DFT results

DFT (r2SCAN) predicts that orthorhombic WRu6In5 (Cmmm) has a magnetization M of 0.00 Bohr magnetons per atom.
DFT (r2SCAN) predicts that tetragonal Zr6Sn2O (P4/mnc) has a magnetization M of 0.00 Bohr magnetons per atom.
DFT (r2SCAN) gives hexagonal CuAuSn (P63/mmc) a magnetization M of 0.00 Bohr magnetons per atom.
r²SCANh gives tetragonal Ag16Ga7Al8AsS32 (I-4) a magnetization M of 0.00 Bohr magnetons per atom.
r²SCANh predicts that calcite-type FeBO3 has a magnetization M of 0.00 Bohr magnetons per atom.
r²SCAN+rVV10 gives orthorhombic YIrGe (Pnma) a magnetization M of 0.00 Bohr magnetons per atom.
DFT (r2SCAN) gives Cu3NbSe4 (I-42m) a magnetization M of 0.00 Bohr magnetons per atom.
hybrid DFT (HSE06) gives MgCd7O8 (P3m1) a magnetization M of 0.00 Bohr magnetons per atom.
r²SCAN+rVV10 predicts that Ag3Bi8S13 (C2/m) has a magnetization M of 0.00 Bohr magnetons per atom.
DFT (r2SCAN) predicts that monoclinic SnGe2O6 (C2) has a magnetization M of 0.00 Bohr magnetons per atom.
DFT (r2SCAN) gives Fe5GaGe2 (I4/mmm) a magnetization M of 1.68 Bohr magnetons per atom.
DFT (r2SCAN) gives orthorhombic Cu2CoO3 (Pmmn) a magnetization M of 0.00 Bohr magnetons per atom.
DFT (r2SCAN) predicts that parakeldyshite (Na2ZrSi2O7) has a magnetization M of 0.00 Bohr magnetons per atom.
r²SCAN+U predicts that monoclinic Ca3Fe2TiO8 (P21) has a magnetization M of 0.00 Bohr magnetons per atom.
hybrid DFT (HSE06) predicts that tetragonal Ba15Cu32SnO32 (I-4m2) has a magnetization M of 0.00 Bohr magnetons per atom.
r²SCAN+rVV10 predicts that tetragonal Sr2TaMoO6 (I4/m) has a magnetization M of 0.00 Bohr magnetons per atom.
hybrid DFT (HSE06) predicts that orthorhombic Mg2TeO5 (Cmcm) has a magnetization M of 0.00 Bohr magnetons per atom.
hybrid DFT (HSE06) predicts that Bi3NbO7 (C2221) has a magnetization M of 0.00 Bohr magnetons per atom.
DFT (r2SCAN) predicts that triclinic RuNb8Mo3O32 (P1) (remark: the magnetic order is undecided) has a magnetization M of 0.00 Bohr magnetons per atom.
DFT (r2SCAN) gives orthorhombic Sr4Pd3Ge (Pmm2) a magnetization M of 0.00 Bohr magnetons per atom.
DFT (r2SCAN) gives monoclinic Ag24Sb7NS32 (Cm) a magnetization M of 0.00 Bohr magnetons per atom.
DFT (r2SCAN) gives orthorhombic Y2Al3Si4 (Cmce) a magnetization M of 0.00 Bohr magnetons per atom.
hybrid DFT (HSE06) predicts that hexagonal YGaO3 (P63cm) has a magnetization M of 0.00 Bohr magnetons per atom.
DFT (r2SCAN) predicts that orthorhombic Mn3Co3Ga2 (Pmmm) (remark: the magnetic order is undecided) has a magnetization M of 1.90 Bohr magnetons per atom.